Calculated properties

According to HSE06 hybrid DFT, PdCu4Ni2 (space group P-1) has a computed band gap Eg of 0.0 eV.
According to PET-OMAD-S (machine-learned potential), CaAsP2 (space group P-1) has a heat of formation of -0.6 eV/atom.
At the HSE06 hybrid DFT level, NaScAg2Cl6 (space group R3) (at 1.5 GPa) shows a cell volume per atom of 23 A^3/atom.
At the PET-OMat-S (machine-learned potential) level, Ta2P (space group Pnma) shows an incompressibility of 204 GPa.
At the HISS level, Nb4W2Si3Ge (space group Imma) (remark: doubtful: it includes the strain energy of another functional's geometry) shows an energy relative to the Amm2 ordering of 2.621 meV atom⁻¹.
According to r2SCAN meta-GGA, Ba2Zn7Al (space group P-4m2) has an average DOS within approximately ±0.2 eV of the Fermi level of 0.577 states/eV per atom.
According to r2SCAN meta-GGA, Zn2HgS2Te (space group I-4m2) has an electron effective mass of 0.11 m₀.
At the r2SCAN meta-GGA level, SrPb2SnTe4 (space group P4/mmm) (+2.25% shear strain between [110] and [001]) shows a mean nearest-neighbor separation of 3.235 Å, a shortest center-to-vertex distance in the Sn coordination polyhedron of 3.205 Å and a longest Sn–X distance (X = first-shell neighbor) of 3.268 Å.
According to HSE06 hybrid DFT, Ba2HfSe4 (space group P21/m) (+2.25% shear strain between [100] and [010]) has an electron effective mass of 0.61 m₀.
According to r2SCAN meta-GGA, CrFe5Al2 (space group I4/mmm) (remark: doubtful: it relaxed to a cell whose proportions differ from the given one's by over 8%) has a longitudinal wave speed cL in a polycrystal of 6.054 km s⁻¹, a transverse elastic wave velocity in the polycrystal of 3.149 km s⁻¹ and a Debye temperature ΘD from the average sound velocity of 454.9 K.
According to r2SCAN meta-GGA, Ca4Ni4Al (space group C2/m) (-0.75% biaxial strain in the (010) plane) has a longest Ni–X distance (X = first-shell neighbor) of 2.594 Å and an out-of-plane strain normal to (010) of 0.494 %.
At the DFT (PBEsol) level, ZrMnO4 (space group P21/c) (on the lattice of TiMnO4) shows an electron effective mass of 0.60 m₀.
At the r2SCAN meta-GGA level, L10 VIr (space group P4/mmm) shows an incompressibility of 298 GPa.
At the r2SCAN+rVV10 level, NiGeO2 (space group P4/nmm) shows a volumetric mass density of 5.529 g cm⁻³, a mean nearest-neighbor separation of 1.910 Å, an a-axis lattice constant of 3.607 Å, a c-axis length of 7.538 Å and a Ni-site bond length averaged over the 4 nearest neighbours of 1.853 Å.
At the rev-vdW-DF2 level, HgS (space group Pnma) shows an electron effective mass of 0.32 m₀. In experiments on HgS (zinc blende, F-43m), the electron mass is 0.05 m_e.
At the r2SCAN+rVV10 level, W3Se2Te4 (space group P3m1) (-0.8% uniaxial strain along [1-100]) shows a strain averaged over the two transverse directions of 0.138 %.